Calculated properties

[HSE06] Al3 C1 Ni8 (No. 89): calculated band gap = 0.0 eV
[r2SCAN+D3(BJ)] Ga7 In1 S2 Se6 (No. 156), at p = 1 GPa: calculated smallest direct gap = 1.364 eV
[r²SCAN] Co1 Mn5 (No. 189): lattice constant a = 4.263 Å, lattice constant c = 3.920 Å, density = 8.979 g/cm³, mean distance to the nearest neighbour = 2.419 Å
[rVV10] cubic SrCl2, -2.4% strain along the [110] axis, no transverse cell relaxation (remark: without LO-TO splitting): highest zone-center phonon frequency = 196 cm⁻¹